* adsorbate-free Ir(111), band of the umbrella of CH3 bonded to C (2 modes per cell) at the reacting site after the step ZnEt* → Zn* + Et* (earlier: ZnEt2 dissociates at its bond to Et), 1.0 nm² surface cell: GGA-PBEsol (remark: not checked against measurements; the product may have lower forms) I<sub>IR</sub> per cell (E ⊥ surface) 0.5 km/mol
* hydroxylated monoclinic ZrO2(001), with 7.5 bridging OH per nm², band of the antisymmetric Zr-O stretch of OH bonded to two Zr (2 modes per cell) at the reacting site after the step O-H* + HfCl4 → O-HfCl3* + HCl, 1.1 nm² cell: GGA-PBEsol (remark: not checked against measurements; the product may have lower forms; less sure, as it couples to atoms that were held; rough, from few k-points) IR intensity per cell summed over both in-plane directions 1200 km/mol
* α-cristobalite SiO2(101) with 4.9 single silanols per nm², band of the O-H stretch of weakly hydrogen-bonded OH bonded to Si (2 modes per cell) at the reacting site before the step O-HfCl3* + H2O2 → O-HfCl2(OOH)* + HCl (earlier: HfCl4 binds at O-H and loses Cl as HCl), 1.6 nm² cell: HSE06-D3(BJ) (remark: not checked against measurements) I<sub>IR</sub> per cell (E ⊥ surface) 86 km/mol
* amorphous InGaZnO<sub>4</sub> surface model (OH coverage = 6.9 nm⁻²), band of the O-H stretch of hydrogen-bonded OH bonded to Ga and In (the higher in wavenumber of 2 such; one mode per cell) at the reacting site before the step O-SiH2(NEt2)* + H2O → O-SiH2(OH)* + HNEt2 (earlier: SiH2(NEt2)2 binds at O-H and loses NEt2 as HNEt2), 1.2 nm² surface cell: GGA-PBEsol (remark: not checked against measurements; one small patch, and a learned potential made the glass) I<sub>IR</sub> per cell (E ⊥ surface) 11 km/mol
* hydroxylated (-111) face of monoclinic-phase HfO<sub>2</sub> with singly coordinated OH at 2.3 nm⁻² and bridging OH at 2.3 nm⁻², band of the bend of OH bonded to Hf (one mode per cell) at the reacting site before the step O-H* + AlEt3 → O-AlEt2* + C2H6, 1.3 nm² surface cell: rev-vdW-DF2 (remark: not checked against measurements) I<sub>IR</sub> per cell (E ⊥ surface) 23 km/mol
* H/Si<sub>0.5</sub>Ge<sub>0.5</sub>(100)-(2×1) with two H per dimer (one on each atom), band of the Ge-H stretch of GeH bonded to Ge and two Si (one mode per cell) at the reacting site before the step Si-H* + Hf(NEtMe)4 → Si-Hf(NEtMe)3* + HNEtMe, 1.2 nm² surface cell: GGA-PBEsol (remark: not checked against measurements; one random arrangement of the alloy; rough, from few k-points) IR intensity per cell summed over both in-plane directions 25 km/mol
* clean Si<sub>0.25</sub>Ge<sub>0.75</sub>(001)-2×1 slab, band of the Si-Si stretch of SiH2 bonded to two Si (mixed with the Si-Si stretch of SiH3 bonded to Si; motion of the slab's own bonds; one mode per cell) at the reacting site after the step Si2H6(g) → Si2H5* + H* (at the two atoms of one dimer (bare Si and bare Si)), 2.5 nm² surface cell: r2SCAN+rVV10 (remark: not checked against measurements; the product may have lower forms) I<sub>IR</sub> per cell (E ⊥ surface) 0.3 km/mol
* β-Si<sub>3</sub>N<sub>4</sub>(0001) with NH<sub>2</sub> and NH coverages of 6.0 and 6.0 nm⁻², band of the bend of NH bonded to two Si (the higher in wavenumber of 2 such; 3 modes per cell) at the reacting site after the step N-H* + SiHCl3 → N-SiHCl2* + HCl, 1.5 nm² surface cell: GGA-PBEsol (remark: not checked against measurements; the product may have lower forms; rough, from few k-points) IR intensity per cell summed over both in-plane directions 510 km/mol